Simulation summary

crystal  symmetry  system  method  remark  result
amorphous In-Ga-Zn oxide (In:Ga:Zn = 1:4:1)  -  Ga atom (neighbours O at 1.82, 1.83 and 1.89 Å; nearest metal Ga at 2.89 Å; 1.87 Å from the defect) at an O vacancy (charge +1; the missing O was bonded to 3 Ga; nearest metals Ga at 1.7 Å, Ga at 1.9 Å, Ga at 2.6 Å, Zn at 3.4 Å and Ga at 3.4 Å)  HSE06 on r2SCAN geometries  not checked against measurements; a learned potential made the glass; this method's Ga and In couplings were 30 to 70% too small in two measured radicals; the isotropic part lacks core polarization; this form is never the stable one in HSE06  isotropic average Tr(A)/3 of the ⁶⁹Ga hyperfine tensor 574 MHz; principal value of A(⁶⁹Ga) with the smallest magnitude 530 MHz; gallium-69 principal hyperfine parameter A of intermediate magnitude 532 MHz; ⁶⁹Ga hyperfine tensor eigenvalue of greatest magnitude 660 MHz
a-Ga-Zn-O (cation ratio Ga:Zn = 2:1)  -  O atom (neighbours Ga at 1.82 Å (which has 3 O), Zn at 1.89 Å (4 O), Ga at 1.95 Å (5 O); 3.1 Å from the defect) at an O vacancy holding one H (charge 0; as H on metal; the missing O was bonded to 3 Ga; nearest metals Ga at 1.7 Å, Ga at 1.7 Å, Ga at 2.0 Å, Ga at 3.3 Å and Zn at 3.4 Å)  r2SCAN  not checked against measurements; a learned potential made the glass; this form is never the stable one in HSE06  oxygen-17 isotropic hyperfine coupling (HFC) -62.9 MHz; principal ¹⁷O hyperfine coupling constant of smallest magnitude -47.3 MHz; ¹⁷O hyperfine principal value (intermediate in magnitude) -47.5 MHz; largest-magnitude principal component of the oxygen-17 hyperfine interaction -94.0 MHz
isolated neutral Mo–Bi atom pair  -  lowest-energy state found, zero impact parameter, as a function of c.m. collision energy  scalar-relativistic r2SCAN  not checked against measurements  turning-point distance for a collision energy of 300 eV 1.003 angstrom; turning-point distance for a collision energy of 1000 eV 0.749 angstrom; turning-point distance for a collision energy of 3000 eV 0.547 angstrom
gas-phase dissociation Me2NNH2 → NMe2 + NH2  -  parent molecule: 1,1-dimethylhydrazine  PBE0-D3(BJ)//ωB97X-D3(BJ)  not checked against measurements  bond dissociation energy (BDE) at 0 K 2.48 eV
bare Ru(0001) slab  -  HCOOH adsorbed, surface cell area 1.01 nm², p = 10 Pa  transition-state theory on r2SCAN+rVV10  -  log10 of the equilibrium fractional coverage by the intact molecule at 250 °C, ignoring reactions -3.1
polar orthorhombic HfO2 (space group 29) with cation-site Ca at 6.25% and compensating O vacancies on 3.12% of the O sublattice  -  (001) growth plane, +2% biaxial strain, disorder represented by a single quasi-random Hf30Ca2O62 supercell  r2SCAN+rVV10  -  volume per cation site 34.41 Å^3; average polar anion displacement relative to the fluorite structure 0.248 angstrom; average in-plane normal stress, (σ_1 + σ_2)/2, tension positive 8.0 GPa
wz-Al0.67Sc0.33N with a cation-site In concentration of 4.17%  -  0 GPa, Al30Sc16In2N48 quasirandom supercell, single configuration  PBEsol  -  ε_⊥^S (static, E ⊥ c) 10.13; static dielectric constant along c at fixed strain 13.98
ferroelectric orthorhombic HfO2  -  hafnium-site vacancy, charge -3, spin 1/2, about C1 symmetry, nucleus: Hf with 7 O at 2.00 to 2.27 Å, 2.12 Å from the atom with the most spin  HSE06  this charge is never the stable one; the electron may be partly the host's own  integrated spin magnetization in the atom's Voronoi volume -0.009 electrons; s-orbital spin population in the atom's PAW sphere -0.001 electrons; d contribution to the site's PAW-sphere spin magnetisation -0.009 electrons
Ta2O5 in the amorphous state  -  one H2O molecule, at one supercell's bottleneck, with a closest H–O contact of 1.45 Å and its centre 1.58 Å from the nearest atom of the empty host  transition-state theory on r2SCAN+rVV10  not checked against measurements; a learned potential made the glass; bonds of the glass change; for the intact gas, which may also react with the glass; the gas reacts beyond the saddle; one of the path's saddles is unconfirmed, so the barrier may be too low; a lower path may be missing; uncertain by an order of magnitude or more; a real film may be far more permeable  log10 of that cell's dilute-gas permeability in mol/(m s Pa) at 200 °C -33.0; log10 of that cell's dilute-gas permeability in mol/(m s Pa) at 400 °C -28.0
an extra Al atom in amorphous SiO2 of ordinary density, built by bond switching  -  charge +1, mean over cells  r2SCAN  the glass is a bond-switching model  Al Bader charge, transition-state configuration of migration 2.06 e; saddle-point net spin moment for migration 0 μ_B; closest-atom distance from Al in the transition-state configuration for migration 1.77 angstrom; saddle-point strain energy of the amorphous network during migration 7.24 eV
gaseous RuClBr2  -  name: dibromochlororuthenium  ωB97M-V//ωB97X-D3(BJ)  -  ruthenium 4d content of the orbital vacated by vertical electron removal 82 %; ruthenium 5s content of the orbital vacated by vertical electron removal 9 %; bromine 4p content of the orbital vacated by vertical electron removal 6 %; rms radius of the orbital vacated by ionization without geometry relaxation 1.2 angstrom
the gas-phase dissociative electron attachment e⁻ + Ir(thd)(CO) → Ir(CO) + thd⁻  -  thd: 2,2,6,6-tetramethyl-3,5-heptanedionato  ωB97M-V//ωB97X-D3(BJ)  not checked against measurements  thermodynamic threshold (T = 0 K) 0.82 eV
amorphous 2:1:2 indium-gallium-zinc oxide  -  O atom (bonded to 1 In, 1 Ga and 2 Zn; 2.85 Å from the defect) at interstitial H (charge +1; as a hydroxyl; nearest metals Zn at 2.4 Å, In at 2.5 Å, Ga at 2.5 Å, Ga at 2.5 Å and Zn at 2.6 Å)  HSE06 on r2SCAN geometries  such values missed their lab check; a learned potential made the glass; the sign means little, as η is near 1  ¹⁷O QCC (C_Q) -2.78 MHz
reaction H2* + Br* → HBr* + H* on Al-terminated γ-TiAl(110)  -  -  harmonic transition-state theory on RPBE//rev-vdW-DF2  only an estimate, as no saddle converged  log₁₀(k_1/s⁻¹), forward step, per site with θ = 1 for each adsorbed reactant, T = 200 °C -4.5; log₁₀(k_1/s⁻¹), forward step, per site with θ = 1 for each adsorbed reactant, T = 300 °C -1.8; log₁₀(k_1/s⁻¹), forward step, per site with θ = 1 for each adsorbed reactant, T = 400 °C 0.0; log10 of the backward rate constant in site⁻¹ s⁻¹ at 300 °C and unit coverages 6.7
cluster of 5 molybdenum atoms on an octahedrally coordinated (1T) HfS2 monolayer  -  most stable horizontal arrangement  r2SCAN+rVV10  the flat form isn't level  min. d(Mo–Mo), intracluster 2.40 angstrom; distance to the nearest surface S atom 2.14 angstrom; q_B(cluster) 2.22 e; net spin magnetisation of the cluster by Hirshfeld partitioning 0.0 μ_B; metal–support adhesion energy of the whole cluster, with the free cluster held in its adsorbed shape (positive if bound) 9.18 eV
gas-phase dissociation Hf(vinyl)(OMe)3 → Hf(OMe)3 + C2H3  -  -  r2SCAN-D4//ωB97X-D3(BJ)  not checked against measurements  bond dissociation energy (BDE) at 0 K 3.48 eV
SiO2(101) (α-cristobalite, single SiOH: 4.9 nm⁻²)  -  surface O atom (bonded to Si, and to La of the adsorbate; accepting an H bond from O; 0.3 Å below the adsorbate-free surface's top heavy atom; one of 2 alike) beside the adsorbed product of the step La-O-H* + Hf(NMe2)4 → La-O-Hf(NMe2)3* + HNMe2 (earlier: LaCp3 binds at O-H and loses Cp as CpH, then H2O replaces the grafted group's Cp with OH, releasing CpH (twice)), adsorbed at an areal density of 0.61/nm²  PBEsol ΔSCF on r2SCAN+rVV10 geometries  its lab check passed, but had no case like this; the product may have lower forms  O 1s XPS binding energy referred to the vacuum level of the surface before adsorption and calibrated to a single measured peak 535.96 eV; O 1s BE shift from the substrate signal -1.98 eV
a-Ga-Zn-O (cation ratio Ga:Zn = 1:1)  -  Ga atom (neighbours O at 1.83, 1.84 and 1.96 Å; nearest metal Zn at 3.02 Å; 1.87 Å from the defect) with the most spin in its sphere at an O vacancy (charge +1; the missing O was bonded to 2 Ga and 1 Zn; nearest metals Ga at 1.9 Å, Zn at 1.9 Å, Ga at 2.5 Å, Zn at 3.0 Å and Ga at 3.4 Å)  HSE06 on r2SCAN geometries  not checked against measurements; a learned potential made the glass; this method's Ga and In couplings were 30 to 70% too small in two measured radicals; the isotropic part lacks core polarization; this form is never the stable one in HSE06  isotropic average Tr(A)/3 of the ⁶⁹Ga hyperfine tensor 1778 MHz; principal value of A(⁶⁹Ga) with the smallest magnitude 1708 MHz; gallium-69 principal hyperfine parameter A of intermediate magnitude 1712 MHz; ⁶⁹Ga hyperfine tensor eigenvalue of greatest magnitude 1915 MHz
m-HfO2(001) on a-SiO2  -  O atom (bonded to 1 H at 0.97 Å and 2 Hf at 2.12 to 2.15 Å; bonded to the added H; 0.6 Å into the monoclinic HfO2 from the interface) at an O vacancy with added 2 H (charge +2; 0.9 Å into the monoclinic HfO2 from the interface) in a stack  HSE06 ΔSCF  atoms' shifts narrowly missed their lab check; one small model of the interface  shift in the oxygen 1s binding energy from its average in the interior of the monoclinic HfO2 in the structure without the defect 2.43 eV
the aqueous cleavage of the Si-O bond of SiF3-OSi(CH3)3 (a cluster model of a silylated oxide or low-k film) by water (helped by H3PO4)  -  3 further explicit waters, etchant at 1 mol/L, associative path  PBE0-D3(BJ)/SMD//B3LYP-D4  this method missed its lab check; in ωB97M-V/SMD it lies below a neighboring minimum, so is no barrier from that side  relative Gibbs energy of TS2 (hydrogen transfer, 25 °C, separated reactants as zero) 22.8 kJ mol⁻¹
SiF2 surface species on a CoSi2(111) slab with silicon termination  -  -  rev-vdW-DF2  this method missed its lab check  adsorption energy E_ads (negative = bound) -2.01 eV; energy of formation from HF(g), SiH4(g) and H2(g) -3.10 eV
SiH3I* dissociation to SiH3* + I* on the Ti5Si3(0001) surface exposing both Si and Ti  -  -  harmonic transition-state theory on rev-vdW-DF2  this method missed its lab check on barriers; the program warned about an electronic state; an adsorbate has partly split; it probably has a faster way to split  log10 of the forward rate coefficient in s⁻¹ at 200 °C 7.5; log10 of the forward rate coefficient in s⁻¹ at 300 °C 8.3; log10 of the forward rate coefficient in s⁻¹ at 400 °C 8.9
single Si-for-Ta substitution 3.7 Å deep in the N-terminated ε-TaN(10-11) slab  -  -  rev-vdW-DF2  metastable, as a structure with a displaced host atom lies lower  vertical position of Si above the clean surface's outermost atoms -3.79 angstrom; shift of Si from its lattice site 0.63 angstrom; shortest Si–N distance 1.87 angstrom; Bader net atomic charge Q(Si) 2.18 e; greatest distance moved by a host atom 0.16 angstrom
grain boundary diffusion of Te along the Σ5 (210)[001] symmetric tilt grain boundary in fcc Ag  -  -  r2SCAN  this method missed its lab check  activation energy for diffusion along [1-20] (including any defect formation energy) 0.76 eV
gas-phase reaction SiH3(NEt2) + NH3 → SiH3(NH2) + HNEt2  -  -  transition-state theory on ωB97M(2)//PBE0-D3(BJ)  not checked against measurements; the barrier from the reactants' complex may be much higher  log10 k_eff (s⁻¹) per molecule at 100 Pa co-reactant pressure and 200 °C -11.1; log10 k_eff (s⁻¹) per molecule at 100 Pa co-reactant pressure and 300 °C -8.9; log10 k_eff (s⁻¹) per molecule at 100 Pa co-reactant pressure and 400 °C -7.3
amorphous 3:1:1 indium-gallium-zinc oxide  -  O atom (bonded to 4 In at 2.11 to 2.40 Å), melt-quench model no. 3, without defects  HSE06 on r2SCAN geometries  such values missed their lab check; a learned potential made the glass  ¹⁷O QCC (C_Q) 3.19 MHz
the aqueous cleavage of the Si-Cl bond of Si(SiH3)3-Cl (a cluster model of silicon after a halogen's etch) by F⁻  -  2 further explicit waters, etchant at 1 mol/L, associative path  r2SCAN-D4/SMD//B3LYP-D4  this method missed its lab check; no saddle was found, so a constrained structure stands in for it  Gibbs energy at 25 °C of the second transition state, where the silicon–chlorine bond breaks, referenced to infinitely separated reactants 9.5 kJ mol⁻¹
CuAu-ordered GaAlAs2  P-4m2  Sb on Ga's site, an ordered alloy  DD-RSH-CAM  -  distance between Sb and its nearest neighbor As in the +2 charge state 2.58 angstrom; Sb off-site displacement, q = +2 0.01 angstrom; distance between Sb and its nearest neighbor As in the +1 charge state 2.65 angstrom; Sb off-site displacement, q = +1 0.06 angstrom; distance between Sb and its nearest neighbor As in the 0 charge state 2.68 angstrom; Sb off-site displacement, q = 0 0.27 angstrom
one Pd atom on free-standing monolayer 1H-WSe2 with two neighbouring Se vacancies in the upper face  -  where it lands from below  r2SCAN+rVV10  this method missed its lab check  z − z_mid, with z_mid the mid-plane of the sheet -2.96 angstrom
bare Mo(110) slab  -  reaction [S]* + Mo(CO)6 → [S]Mo(CO)5* + CO at a full inhibitor layer of hexanethiol (bound by HexSH → C6H13* + S* + ½ H2; 2.6 per nm²), A = 1.54 nm² per cell  optB88-vdW//r2SCAN+rVV10  not checked against measurements; an unconfirmed saddle  apparent activation energy relative to the separated reactants 0.18 eV; activation barrier relative to the adsorbed state 1.01 eV
isolated neutral In–Re atom pair  -  lowest-energy state found, zero impact parameter, as a function of c.m. collision energy  scalar-relativistic r2SCAN  not checked against measurements; lacks spin-orbit coupling, which matters here  turning-point distance for a collision energy of 1 eV 2.089 angstrom; turning-point distance for a collision energy of 3 eV 1.972 angstrom; turning-point distance for a collision energy of 10 eV 1.771 angstrom; turning-point distance for a collision energy of 30 eV 1.531 angstrom; turning-point distance for a collision energy of 100 eV 1.239 angstrom
Ge(100)-(2×1), with one F on each dimer atom  -  etch step (*Ge)GeF3 + HF(g) → *GeH + GeF4(g) (HF breaking the last Ge-Ge back bond; once the site has reacted with 2 F2), 1.28 nm² cell  r2SCAN+rVV10  its k-points omit Γ, so the gap may be too wide; may include the relief of strain in an etched pit  theoretical thin-slab E_gap incl. surface states after reaction and desorption of any volatile product 1.46 eV